ferroelectric Pca2_1 HfO2(111) film sandwiched between Ru(0001) electrodes under short-circuit conditions, 6 cation planes thick, hcp Ru strained to fit the film, abrupt single-domain model, polarization counted from cubic fluorite, with 1/2 N added for each outermost cation at its top interface, polarized toward the top interface, at the interface that the polarization points toward by r²SCAN+rVV10 (remark: not checked against measurements) -> furthest extent of the film's oxygen beyond its last cation layer towards the electrode 0.93 Å